Formula, Method, Remark, Rate per path of hopping in the second easiest direction (25 °C) [s⁻¹], Rate per path of hopping in the second easiest direction (100 °C) [s⁻¹], Rate per path of hopping in the second easiest direction (250 °C) [s⁻¹], Rate per path of hopping in the second easiest direction (400 °C) [s⁻¹]
single P atom adsorbed on W(100), transition-state theory on r2SCAN+rVV10, this method missed its lab check on barriers; the slab's magnetism may be an artefact, 2.8e-20, 9.2e-14, 2.5e-06, 0.034